the Ge-N bond-breaking reaction in wet etching of an oxidized germanium nitride surface (modeled as the cluster Ge(OH)3-NH2) by aqueous HCl (3 further explicit waters, etchant at 1 mol/L, its parts already together, associative path) was studied in PBE0-D3(BJ)/SMD//B3LYP-D4 (remark: this method missed its lab check), where its ΔG‡(25 °C, largest rise from reactants or any earlier minimum, incl. off-path) equals 37.6 kJ mol⁻¹ and its decadic logarithm of the Eyring–Polanyi rate per bond in s⁻¹ at 25 °C with the pre-formed etchant complex at 1 mol dm⁻³ equals 6.2.
Within B3LYP-D4/C-PCM, the second intermediate in the aqueous cleavage of the Si-O bond of Si(OH)3-OSi(OH)3 (a cluster model of SiO2) by water (helped by acetic acid) (3 further explicit waters, etchant at 1 mol/L, associative path; at this point: adduct) is found to have an interatomic distance r(Si-O) for the bond to the departing group of 2.006 Å.